First-principles data

Calculations on ordered Ge₀.₆₂₅Sn₀.₃₇₅ in R3m, No. 160 with N12 yield a near-Fermi-level density of states (DOS, window half-width ≈ 0.2 eV) of 0.075 states/eV per atom. With LAK, we obtain for MgCu₂GeSe₄ in I-42m, No. 121 a conduction-band effective mass of 0.14 mₑ.